Crystal & Space group & System & Theory & Remark & Result \\
\hline
orthorhombic Ge1 Pt1 U1 & Imm2 & (001) face, terminated by 2 Pt, with U beneath & r2SCAN & - & E_vac − EF 4.44 eV \\
orthorhombic S2 Sc2 Se1 & Immm & fluorine substituting for sulfur (FS), at the chemical potential limit most favorable to the defect & r2SCAN with HSE06 band edges & - & formation energy E_f of the defect with charge +1 for a Fermi level at the top of the valence band -0.70 eV; formation energy E_f of the defect with charge 0 for a Fermi level at the top of the valence band 1.41 eV \\
α-Cu3(AsO4)2 & P21/c & - & r2SCAN & - & calculated VBM–CBM gap 1.24 eV \\
Hf0.238Y0.762NiAl & P-62m & disordered solid solution & r2SCAN & - & mean nearest-neighbour Y–Ni distance 2.85 Å; mean nearest-neighbour Y–Al distance 3.12 Å; mean nearest-neighbour Hf–Ni distance 2.74 Å; mean nearest-neighbour Hf–Al distance 3.05 Å \\
wurtzite GaN & - & oxygen substituting for nitrogen neighboring a nitrogen vacancy defect (ON–VN) & HSE06 & shallow levels aren't counted & highest charge state in which the defect is stable 4 e; lowest stable q 0 e \\
rhombohedral As2 K4 Zn1 & R-3m & arsenic interstitial (As(i)), at the chemical potential limit most favorable to the defect & r2SCAN+rVV10 with HSE06 band edges & further charges may be stable & formation energy E_f of the defect with charge +1 for a Fermi level at the top of the valence band 1.04 eV; formation energy E_f of the defect with charge 0 for a Fermi level at the top of the valence band 0.95 eV; formation energy E_f of the defect with charge -1 for a Fermi level at the top of the valence band 2.63 eV \\
hexagonal Er1 Pd1 Zn1 & P-62m & (10-10) face, terminated by half a plane of Zn, with Er1 Pd1 Zn1 beneath & r2SCAN & - & E_vac − EF 3.71 eV \\
MgGa2SiAs4 & I-42m & V on Mg's site, in the growth that favours it most & r2SCAN with HSE06 band edges & further charges may be stable & defect formation energy at mid-gap 1.21 eV \\
CuMo0.875W0.125O4 & P-1 & disordered solid solution & HSE06 & - & calculated VBM–CBM gap 3.35 eV \\
tetragonal O1 Pr1 Sb1 Zn1 & P4/nmm & (101) face, Sb-terminated, with ZnO beneath & r2SCAN & - & surface relaxation Δz of the outer Sb atoms (relative to the slab center, outward positive) 0.22 Å \\
tetragonal tungsten bronze Ba3Nb5O15 & - & (110) face, terminated by half a plane of Ba, with O beneath & r2SCAN & - & E_vac − EF 2.40 eV \\
hexagonal Co1 P2 W1 & P63/mmc & (10-14) face, P-terminated, with P and W2Co2 beneath & r2SCAN & - & surface relaxation Δz of the outer P atoms (relative to the slab center, outward positive) -0.02 Å \\
monoclinic B4 Ba2 O11 Sc2 & C2/c & hydrogen interstitial (H(i)), at the chemical potential limit most favorable to the defect & r2SCAN with HSE06 band edges & - & formation energy E_f of the defect with charge +1 for a Fermi level at the top of the valence band -1.65 eV; formation energy E_f of the defect with charge -1 for a Fermi level at the top of the valence band 5.18 eV \\
cubic GaSb & - & zinc substituting for gallium neighboring the hydrogen interstitial (Zn(Ga)–H(i)) & HSE06 & shallow levels aren't counted & energetically favoured charge state throughout the gap 0 e \\
LuBiRu2O7 & Fd-3m & disordered solid solution & r2SCAN & - & enthalpy of formation -1.82 eV atom⁻¹ \\
polar orthorhombic HfO2 & - & sulfur interstitial migration, 2- charge state & RPA+ on r2SCAN's orbitals & this method missed its lab check & energy barrier to migration along [0 0 1] 1.13 eV \\
tetragonal PbTiO3 & P4mm & titanium antisite on the lead site (TiPb) & DD-RSH-CAM & further charges may be stable & ε(1+/2+) − Ev 1.47 eV; Ec − ε(1+/2+) 2.38 eV; ε(0/1+) − Ev 2.55 eV; Ec − ε(0/1+) 1.30 eV \\
monoclinic I2 O1 Ta1 & C2/m & sulfur substituting for oxygen (SO), reservoirs: phases into which the host would decompose & r2SCAN+rVV10 with HSE06 band edges & - & defect formation energy at mid-gap 2.22 eV \\
4H-SiC & - & titanium substituting for silicon neighboring the fluorine interstitial (Ti(Si)–F(i)) & HSE06 & - & total magnetization for charge state q = +1 0 μB; total magnetization for charge state q = -1 0 μB \\
orthorhombic B4 Ca1 S7 & Pmn21 & - & r2SCAN with HSE06 band edges & - & p-type limit of EF − EV 0.51 eV; n-type Fermi-level limit below the conduction band edge 1.60 eV \\
sinoite (Si2N2O) & - & oxygen vacancy defect neighboring the hydrogen interstitial (v(O)–H(i)) & HSE06 & the atom fills the vacancy & binding energy of the complex ((v(O)-H(i))¹⁺ from v(O)⁰ + H(i)¹⁺, positive means attraction) 0.82 eV \\
IrSbS & Pbca & Se on S's site, in the growth that favours it most & r2SCAN with HSE06 band edges & - & defect formation energy at mid-gap 0.11 eV \\
CeMo2O8 & P-3m1 & - & r2SCAN+rVV10 & - & exfoliation energy normalised by in-plane area 29.3 meV/Å²; E_exf per atom 91 meV per atom; monolayer IP 9.15 eV; depth of the monolayer conduction band minimum below the vacuum level 6.80 eV \\
monoclinic Mg2 S3 Zn1 & Cc & hydrogen interstitial (H(i)) & DD-RSH-CAM & - & ε(1−/1+) − Ev 3.01 eV; Ec − ε(1−/1+) 2.04 eV \\